Task: estimate the PBEsol on HSE06 geometries result for P on Si's site next to a vacancy of C in 3C-SiC in F-43m (3C polytype, charge +2, spin 1/2, about C3v symmetry, nucleus: P with 3 C at 1.82 Å, part of the defect and with the most spin) (remark: the isotropic part lacks core polarization; in a test radical the isotropic part was over 25% off the all-electron value).
Answer: isotropic ³¹P hyperfine coupling a 904 MHz and axial ³¹P hyperfine coupling b (A∥ = a + 2b) 121 MHz

Q: What does r2SCAN on HSE06 geometries give for a nearest-neighbor P<sub>In</sub>–Mg<sub>In</sub> pair in zincblende indium(III) phosphide (charge 0, spin 1/2, about C1 symmetry, nucleus: P with 1 P at 2.27 Å and 3 In at 2.61 to 2.65 Å, 4.05 Å from the atom with the most spin) (remark: the isotropic part lacks core polarization)?
A: The isotropic ³¹P hyperfine coupling a is 126 MHz and the axial ³¹P hyperfine coupling b (A∥ = a + 2b) is 20.4 MHz.

Task: estimate the DFT-HSE06 result for a nearest-neighbor v<sub>Ga</sub>–Si<sub>Ga</sub> pair in zincblende gallium(III) phosphide (charge +1, spin 3/2, about Cs symmetry, nucleus: P with 3 Ga at 2.35 to 2.36 Å, with the most spin) (remark: the ground state is unsure; the isotropic part lacks core polarization).
Answer: isotropic ³¹P hyperfine coupling a 107 MHz and axial ³¹P hyperfine coupling b (A∥ = a + 2b) 73.9 MHz